DD-PBE0 predicts that the F-for-O substitution in amorphous In-Ga oxide with 3 In to every 1 Ga (on O site, pre-defect bond distances to Ga/In/In = 1.82/2.23/2.24 Å) (remark: a learned potential made the glass; not checked against measurements; one site in one model) has a Fermi level, counted upwards from the conduction band minimum, at which the ion takes two electrons and parts into a neutral O vacancy and a distant ion (charge +1) of 0.66 eV.

a mean-field microkinetic model on r2SCAN+rVV10//rev-vdW-DF2 (worse than guessing on published processes) predicts that thermal ALD MoSi2 from MoO2Br2 + SiH3CH3 (in that order) on Mo/Si-terminated tetragonal MoSi2(110) (doses: 10 Pa for 2 s then 100 Pa for 10 s, with 5 s purges) (remark: this model missed its lab check; saturation is unsure, as dense layers rebuild the surface; no growth of MoSi2, with solid C favoured; that may be false, as this functional puts deposition too far uphill) has a net Mo growth per cycle (100 °C) of 0.00 atoms/nm², a net Si growth per cycle (100 °C) of 0.00 atoms/nm², a net Mo growth per cycle (200 °C) of 0.037 atoms/nm² and a net Si growth per cycle (200 °C) of 0.074 atoms/nm².

ωB97M-V/SMD//B3LYP-D4 gives the first transition state in the aqueous cleavage of the B-O bond of B(OH)2-OSi(OH)3 (a cluster model of borosilicate glass) by HF (4 further explicit waters, etchant at 1 mol/L, associative path; at this point: B-F forms) a B-O Wiberg bond order (bond to the leaving group) of 0.88, an intrinsic atomic orbital charge on the central B of 0.93 e, an intrinsic atomic orbital charge on the leaving O of -0.89 e and a B-F Wiberg bond order (forming bond) of 0.27.

hybrid DFT (HSE06) predicts that Ga incorporated on the Hf sublattice neighboring W incorporated on the Hf sublattice in HZO [Pc] (polar orthorhombic phase, Hf and Zr in alternate (001) planes, charge 0, spin 1/2, about C1 symmetry, nucleus: Hf with 7 O at 2.02 to 2.27 Å, 3.77 Å from the atom with the most spin) (remark: hardly checked against measurements for such a metal; the isotropic part lacks core polarization) has an isotropic ¹⁷⁷Hf hyperfine coupling a of 3.51 MHz and an axial ¹⁷⁷Hf hyperfine coupling b (A∥ = a + 2b) of 0.34 MHz.

transition-state theory on r2SCAN+rVV10 gives an isolated Mg adatom at the A-type step (square microfacet) of Al(111) (remark: this method missed its lab check on barriers) a rate per path of descending the step by a hop (25 °C) of 7.7e+08 s⁻¹, a rate per path of descending the step by a hop (100 °C) of 3.9e+09 s⁻¹, a rate per path of descending the step by a hop (250 °C) of 2.5e+10 s⁻¹ and a rate per path of descending the step by a hop (400 °C) of 6.8e+10 s⁻¹.

transition-state theory with Eckart tunneling on PW6B95-D3(BJ)//ωB97X-D3(BJ) gives the gas-phase oxidative addition Cu(hfac) + CH3OH → CuH(CH3O)(hfac) (hfac: hexafluoroacetylacetonate) (remark: the same calculation in ωB97M-V missed its lab check on rates; in ωB97M-V at 300 °C it's limited by the product's own Gibbs energy, so only an upper bound; a species has a lower, rearranged form; may be far slower at low pressure) a log10 of the rate constant in cm³ molecule⁻¹ s⁻¹ (100 °C, high-pressure limit) of -32.4, a log10 of the rate constant in cm³ molecule⁻¹ s⁻¹ (200 °C, high-pressure limit) of -28.7, a log10 of the rate constant in cm³ molecule⁻¹ s⁻¹ (300 °C, high-pressure limit) of -26.2 and a log10 of the rate constant in cm³ molecule⁻¹ s⁻¹ (400 °C, high-pressure limit) of -24.5.

LAK on r2SCAN geometries predicts that an H atom (neighbours Ga at 1.63 Å (which has 3 O), Zn at 1.88 Å (3 O); nearest O at 2.82 and 2.92 Å) at an O vacancy holding one H (charge -1; as H on metal; the missing O was bonded to 1 Ga and 2 Zn; nearest metals Ga at 1.7 Å, Zn at 2.0 Å, Zn at 2.3 Å, Zn at 2.8 Å and Ga at 3.6 Å) in amorphous gallium-zinc oxide (1:1 Ga:Zn) (remark: such values missed their lab check, which had only other elements; a learned potential made the glass; it may ionize in a larger cell; metals trap two of the electrons) has a quadrupole coupling C_Q of ²H of 0.070 MHz and a field-gradient asymmetry η of 0.29.

r2SCAN-D4//ωB97X-D3(BJ) predicts that the gas-phase dissociative electron attachment e⁻ + Y(NH2)(OiPr)2 → Y(OiPr)2 + NH2⁻ (remark: not checked against measurements) has a thermochemical threshold energy at 0 K of 3.28 eV.

rev-vdW-DF2 predicts that an ordered monolayer of the amine C8H19N (R-NH2 → RNH2*, R = octyl) on bare Ir(111) (remark: not checked against measurements; a thicker slab probably binds a little more strongly; a small difference, which magnifies errors) has a reaction energy per added molecule (on going from 3.93 to 4.49 per nm², negative if favourable) of -0.5 eV and a reaction energy per added molecule (on going from 4.49 to 5.24 per nm², negative if favourable) of -1.2 eV.

DFT (r2SCAN) predicts that C in an interstitial position in zirconium diboride [P6/mmm] (lowest-energy site, C coordinated by 2 B) has a Bader charge of C of -2.50 e and a Bader volume of C of 10.9 Å³.

ωB97M-V/SMD//B3LYP-D4 with no outer waters gives the aqueous conversion of [Ge(HPO4)(H2PO4)(OH)3(H2O)]²⁻ (octahedral, singlet, ligand bound by 2 phosphoryl O, protonated at phosphoryl O ×3) to [Ge(HPO4)(H2PO4)(OH)3]²⁻ (trigonal bipyramidal, singlet, ligand bound by 2 phosphoryl O, protonated at phosphoryl O ×3) (balanced by liquid water; ligand, in any protonation state: phosphate) (remark: not checked against measurements) a standard Gibbs energy change at 25 °C of -12.2 kJ/mol.

r2SCAN on r2SCAN+rVV10 geometries gives a Pca2_1 HfO2 (101) slab in vacuum (8 cation layers) (polar axis along c, 1 HF adsorbed on each surface per 36 Å² cell) (remark: not checked against measurements; includes the effect of the field from its faces' net charge; the bare film is only metastable; it may have no barrier to the lower form; only metastable) an energy change from the bare film (per HF taken up, negative if favorable) of -3.024 eV.

rev-vdW-DF2 gives an ordered monolayer of the sulfonic acid C8H18O3S (R-SO3H → RSO3* + ½ H2, R = octyl) on bare TiN(100) (4.48 molecules per nm², 2 per cell) a number of gauche bonds in the tails of 0 per cell, a mean number of bonds to the surface of 2 per molecule and a mean bond length from the molecule's O to the surface's Ti of 2.08 Å.

HSE06 on r2SCAN+rVV10 geometries predicts that layered hexagonal phase of AlN containing indium at 4.17% and lanthanum at 4.17% of the cation sites, constrained to stay flat (σ = 0, single SQS configuration, Al44In2La2N48) (remark: not checked against measurements) has an energy relative to the wurtzite phase of 270.4 meV per formula unit.

RPBE on rescaled rev-vdW-DF2 geometries predicts that the δ-Ni2Si(100) slab in which one Si atom 3.1 Å below the Ni-terminated surface is replaced by Ir (shortest axis b, longest axis c) (remark: the same calculation in rev-vdW-DF2 missed its lab check on pure metals; a whole plane shifted sideways, so it may depend on the slab's size) has a segregation energy (from the like site 3.5 Å deep, negative if this site is favored) of -0.19 eV.

rev-vdW-DF2 gives the band of the Al-O stretch of OH bonded to two Al (one mode per cell) at the reacting site before the step O-HfCl3* + H2O → O-HfCl2(OH)* + HCl (earlier: HfCl4 binds at O-H and loses Cl as HCl) on hydroxylated α-Al2O3(0001), with 15.3 bridging OH per nm² (1.4 nm² cell) (remark: such values missed their lab check in r2SCAN+rVV10; less sure, as it couples to atoms that were held) a harmonic wavenumber of 681 cm-1.

hybrid DFT (HSE06) predicts that Bi on Ge's site next to a vacancy of Ge in diamond-cubic Ge [Fd-3m] (at the measured lattice, charge 0, spin 1/2, about Cs symmetry) (remark: probably depends on the cell's size; sensitive to the k-mesh) has a net spin on all the Bi atoms of 0.00 electrons and a net spin on all the Ge atoms of 1.00 electrons.

LC-ωPBE-D3(BJ)/SMD//B3LYP-D4 with no outer waters gives the aqueous conversion of [Ag(C2H3N3)2]⁺ (linear, singlet, ligand bound by 2 ring N, protonated at ring N ×2) to [Ag(C2H3N3)2(H2O)]⁺ (T-shaped, singlet, ligand bound by 2 ring N, protonated at ring N ×2) (balanced by liquid water; ligand, in any protonation state: 1,2,4-triazole) (remark: not checked against measurements) a standard Gibbs energy change at 25 °C of 9.7 kJ/mol.

HSE06 ΔSCF on r2SCAN+rVV10 geometries gives a surface O atom (bonded to Si, and to Zr of the adsorbate; 0.4 Å below the adsorbate-free surface's top heavy atom) beside the adsorbed product of the step O-Zr(NMe2)3* + O → O-Zr(NMe2)2(NMeCH2)* + OH (earlier: Zr(NMe2)4 binds at O-H and loses NMe2 as HNMe2) on α-cristobalite SiO2(101) slab with single (Q3) silanols at a coverage of 4.9 nm⁻² (adsorbed at a surface density of 0.61 × 10¹⁴ per cm²) (remark: its lab check passed, but had no case like this; the product may have lower forms) a core-level O 1s binding energy (from the vacuum level of the adsorbate-free surface, calibrated to one measured line) of 536.14 eV and a core-level O 1s binding-energy shift (relative to the substrate's own line) of -1.81 eV.

harmonic transition-state theory on RPBE//rev-vdW-DF2 predicts that the reaction cyclo[CH2CH2CH2CHCH]* → cyclo[CH2CH2CHCHCH]* + H* on Al/Cu-terminated η2-CuAl(001) (axes b < c < a) has a log10 of the forward rate constant in s⁻¹ (200 °C) of 2.1, a log10 of the forward rate constant in s⁻¹ (300 °C) of 4.0, a log10 of the forward rate constant in s⁻¹ (400 °C) of 5.4, a log10 of the backward rate constant in s⁻¹ (300 °C, per site at unit coverages) of 7.0 and a log10 of the reaction probability per collision from the gas (300 °C) of -10.7.

PBEsol ΔSCF on r2SCAN+rVV10 geometries gives an Al atom (bonded to 3 Cl, and to 2 N and Ga of the surface) of intact adsorbed AlCl3 on GaN(10-10) (clean surface) (adsorbed at a surface density of 1.01 × 10¹⁴ per cm²) (remark: not checked against measurements; at best metastable, as a reacted form is lower) a core-level Al 2p3/2 binding-energy shift (relative to Al bonded to 3 Cl in gaseous AlCl3) of -2.55 eV.

transition-state theory on r2SCAN+rVV10 gives the reaction Sr-O + NH3 → Sr-NH2 + H-O of one molecule with one Sr-O bond in amorphous SrTiO3 (at one 2.5 Å bond picked as typical, with the attacked Sr bonded to 8 O, and the leaving O to 1 Ti and 3 Sr at angles of 94°, 106° and 114° to the bond) (remark: not checked against measurements; a learned potential made the glass; other bonds change too; the search is unsure in glasses with a metal; no tunnelling or back reaction) a log10 of the rate constant in s⁻¹ (once the molecule is beside the bond, 400 °C) of 8.1, a log10 of the rate per bond in s⁻¹ (in equilibrium with the gas at 1 bar, 400 °C) of -6.5, a log10 of the rate constant in s⁻¹ (once the molecule is beside the bond, 900 °C) of 10.6 and a log10 of the rate per bond in s⁻¹ (in equilibrium with the gas at 1 bar, 900 °C) of -1.3.

DFT (r2SCAN) predicts that an H atom (neighbours Ga at 1.65 Å (which has 3 O), Zn at 1.87 Å (3 O); nearest O at 2.81 and 2.92 Å) at an O vacancy holding one H (charge +1; as H on metal; the missing O was bonded to 1 Ga and 2 Zn; nearest metals Ga at 1.9 Å, Zn at 1.9 Å, Zn at 2.5 Å, Ga at 3.3 Å and Zn at 3.4 Å) in non-crystalline In–Ga–Zn oxide with [In]:[Ga]:[Zn] = 1:1:2 (remark: such values missed their lab check, which had only other elements; a learned potential made the glass) has a quadrupole coupling C_Q of ²H of 0.064 MHz and a field-gradient asymmetry η of 0.23.

r2SCAN on r2SCAN+rVV10 geometries predicts that an N atom (in C12H33N4Zr; bonded to 2 C and Zr, and to Ga of the surface) of reacted Zr(NEtMe)4 (turned into C12H33N4Zr (with H from the slab, on Ga and O)) on amorphous InGaZnO4 surface with OH at an areal density of 6.9 nm⁻² (adsorbed at a surface density of 0.43 × 10¹⁴ per cm²) (remark: one small patch, and a learned potential made the glass; the surface is metastable, as it has a lower form; other products may be lower) has a Bader charge of N (ground state) of -1.26 e, a Bader charge of N (with the core hole, counting its charge) of -1.19 e and an adsorbate's gain of Bader electrons with the core hole (which overstates the charge transfer) of 0.26.

HSE06 on r2SCAN geometries gives an O atom (bonded to 2 In and 1 Zn at 1.88 to 2.09 Å) in non-crystalline In–Ga–Zn oxide with [In]:[Ga]:[Zn] = 2:1:3 (defect-free, melt-quenched sample 4) (remark: such values missed their lab check; a learned potential made the glass) a quadrupole coupling C_Q of ¹⁷O of 5.65 MHz.

r2SCAN+rVV10 gives the reaction Si-O + H2 → Si-H + H-O of one molecule with one Si-O bond in Zn2SiO4 in non-crystalline form (encounter complex at a typical 1.6 Å bond, attacked Si 4-fold coordinated by O, leaving O bound to 1 Si and 2 Zn at 96° and 149° to the bond) (remark: a learned potential made the glass) a Bader charge of the attacked Si of 3.21 e, a Bader charge of the leaving O of -1.50 e, a Bader charge of the molecule's attacking H of -0.04 e and a Bader charge of the transferred H of 0.04 e.

r2SCAN+rVV10 predicts that the reaction Si-O + CH3OH → Si-OCH3 + H-O of one molecule with one Si-O bond in CH2-bridged OSG (SiCOH) with CH2 at 25% of the bridging sites (modeled as Si32C16O48H32) (at one 1.64 Å bond picked for a low transition state, with the attacked Si bonded to 3 O and 1 C, and the leaving O to 2 Si at an angle of 131° to the bond, before the molecule comes) (remark: the glass is a bond-switching model) has a Bader charge of the attacked Si of 3.14 e and a Bader charge of the leaving O of -1.64 e.

DD-PBE0 on HSE06 geometries gives Fe incorporated on the Ga sublattice neighboring H in an interstitial position in beta-gallia (charge 0, spin 2, on the Ga site with 6 O at a mean 2.00 Å, about C1 symmetry, nucleus: Ga with 4 O at 1.81 to 1.86 Å, 3.38 Å from the atom with the most spin) a quadrupole coupling eQVzz/h of ⁶⁹Ga of 17.0 MHz and a net spin on the atom (in its Voronoi cell) of 0.005 electrons.

hybrid DFT (HSE06) predicts that an O vacancy near the SiO2/Si(001) interface (model 3) (a-SiO2 side, 4.2 Å from interface 1, site with 2 Si nearest neighbors) (remark: one site in one model; one charge is only metastable; this method missed its lab check) has a transition level above valence band of amorphous SiO2 (+2/0) of 1.99 eV, a transition level below conduction band of amorphous SiO2 (+2/0) of 5.48 eV, a transition level above valence band of Si (+1/0) of -2.77 eV, a transition level below conduction band of Si (+1/0) of 3.90 eV, a transition level above valence band of amorphous SiO2 (+1/0) of 0.92 eV and a transition level below conduction band of amorphous SiO2 (+1/0) of 6.55 eV.

r2SCAN+rVV10 gives a slab model of the monoclinic ZrO2 (-111) surface (P21/c, free-standing, 5 cation layers) (NH substituted for O on both faces, 4 per face per 44 Å² cell) (remark: not checked against measurements; sensitive to the arrangement of H) a change in ionisation energy from the bare film (from the bulk band edge, mean of both faces) of -2.12 eV.

hybrid DFT (HSE06) predicts that Au incorporated on the Zn sublattice in zinc-blende ZnS (total magnetic moment 2 μB for q = +1 and 1 μB for q = 0) (remark: such values missed their lab check) has a relaxation energy (charge +1, from the geometry of charge 0) of 0.21 eV, a Huang Rhys factor (charge +1, from the geometry of charge 0) of 9.3, an effective phonon energy (charge +1, along the +1/0 configuration coordinate) of 17 meV, a relaxation energy (charge 0, from the geometry of charge +1) of 0.24 eV, a Huang Rhys factor (charge 0, from the geometry of charge +1) of 10 and an effective phonon energy (charge 0, along the +1/0 configuration coordinate) of 19 meV.

HSE06 on r2SCAN geometries predicts that an O atom (bonded to 3 Ga; 3.12 Å from the defect) at an O vacancy holding one H (charge -1; as H on metal; the missing O was bonded to 3 Ga; nearest metals Ga at 1.8 Å, Ga at 1.8 Å, Ga at 2.5 Å, Ga at 3.4 Å and Ga at 3.7 Å) in amorphous gallium-zinc oxide (5:1 Ga:Zn) (remark: such values missed their lab check; a learned potential made the glass; metals trap two of the electrons) has a quadrupole coupling C_Q of ¹⁷O of 6.61 MHz.